When the LiB4N4 (001) surface (C2/m, No. 12) is calculated with r2SCAN+rVV10, the surface formation energy is 0.37 J/m².